{"formula": "Hf4CN(110)", "sg": "I41md, tetragonal", "case": "5.3-Å-thick slab", "xc": "DFT (r2SCAN)", "surface formation energy [J/m2]": 2.6}
{"formula": "CuCo5(11-20)", "sg": "P-6m2, hexagonal", "case": "3.7-Å-thick slab", "xc": "DFT (r2SCAN)", "surface formation energy [J/m2]": 2.4}
{"formula": "PdRhIr(10-10)", "sg": "P-3m1, trigonal", "case": "9.4-Å-thick slab", "xc": "DFT (PBEsol)", "surface formation energy [J/m2]": 2.6}
{"formula": "BaAu4As2", "sg": "C2/m", "case": "(100) surface, 12.0 Å film", "xc": "HISS", "remark": "doubtful: it includes the strain energy of another functional's geometry", "surface formation energy [J/m2]": 0.5}
{"formula": "Ru2USi2(100)", "sg": "I4/mmm, tetragonal", "case": "8.2-Å-thick slab", "xc": "hybrid DFT (HSE06)", "remark": "not the ground state; doubtful: it includes the strain energy of another functional's geometry", "surface formation energy [J/m2]": 2.5}
{"formula": "AgCaBa4(110)", "sg": "P4/mmm, tetragonal", "case": "11.6-Å-thick slab", "xc": "DFT (PBEsol)", "surface formation energy [J/m2]": 0.4}
{"formula": "AlGa2Mn3(100)", "sg": "Cmmm, orthorhombic", "case": "7.6-Å-thick slab", "xc": "WC", "remark": "doubtful: it includes the strain energy of another functional's geometry", "surface formation energy [J/m2]": 2.0}
{"formula": "Al2Y6N(111)", "sg": "Fm-3m, cubic", "case": "21.9-Å-thick slab", "xc": "DFT (LDA)", "remark": "doubtful: it includes the strain energy of another functional's geometry", "surface formation energy [J/m2]": 1.3}